Calculated properties

| Crystal | System | Theory | Remark | Intrinsic-atomic-orbital (IAO) charge of Si (ground state) [e] |
|---|---|---|---|---|
| HfO2/SiO2 on strained Si0.75Ge0.25(001) with the in-plane lattice constant of Si | Si atom (bonded to 1 P at 2.33 Å, 2 Si at 2.37 to 2.39 Å and 1 Ge at 2.41 Å; bonded to the added P; 4.5 Å into the Si0.75Ge0.25 from the Si0.75Ge0.25/SiO2 interface at the channel's upper face) at P on Si's site with added H (charge 0; 1.9 Å into the Si0.75Ge0.25 from the Si0.75Ge0.25/SiO2 interface at the channel's upper face) in a stack | DFT-HSE06 | one small model of the interface; the alloy is an ordered stand-in | 0.12 |
| pseudomorphic Si0.5Ge0.5 layer on the Si(001) substrate | Si atom (bonded to 1 H at 1.57 Å, 2 Si at 2.33 Å and 1 Ge at 2.37 Å; bonded to the added H; 7.5 Å into the Si0.5Ge0.5 from the interface) at interstitial H (charge +1; 8.3 Å into the Si0.5Ge0.5 from the interface) in a stack | DFT-HSE06 | one small model of the interface | 0.21 |
| Si3N4 on the polar faces of Al0.25Ga0.75N | Si atom (bonded to 3 N at 1.63 to 1.66 Å; 0.0 Å from the defect's centre; 4.9 Å into the amorphous Si3N4 from the interface at the N face (000-1) of Al0.25Ga0.75N) at a Si dangling bond (backed by three N) (charge +1; 4.9 Å into the amorphous Si3N4 from the interface at the N face (000-1) of Al0.25Ga0.75N) in a stack | DFT-HSE06 | one small model of the interface | 1.49 |
| HfO2-on-SiO2 dielectric stack on the (001) surface of silicon | Si atom (bonded to 3 O at 1.60 to 1.80 Å and 1 Hf at 3.02 Å; 1.2 Å from the defect's centre; 0.3 Å into the amorphous HfO2 from the SiO2/HfO2 interface nearest the channel's upper face) at an O vacancy (charge 0; 0.1 Å into the amorphous SiO2 from the SiO2/HfO2 interface nearest the channel's upper face) in a stack | DFT-HSE06 | one small model of the interface | 1.08 |
| nitrided SiO2/Si(001) | Si atom (bonded to 2 N at 1.64 to 1.74 Å and 2 Si at 2.36 to 2.38 Å; bonded to the added N; 1.2 Å into the Si from the interface) at a regular Si-Si bond with added N (charge 0; spin moment 1 μB; 1.2 Å into the Si from the interface) in a stack | DFT-HSE06 | one small model of the interface | 0.87 |
| SiO2/Si0.5Ge0.5(001) strained to Si | Si atom (bonded to 1 H at 1.48 Å, 2 O at 1.64 to 1.65 Å and 1 Si at 2.31 Å; bonded to the added H; 0.2 Å into the Si0.5Ge0.5 from the interface) at interstitial H (charge 0; spin moment 1 μB; 0.6 Å into the amorphous SiO2 from the interface) in a stack | DFT-HSE06 | one small model of the interface; the alloy is an ordered stand-in; includes a wider rearrangement of the stack | 1.13 |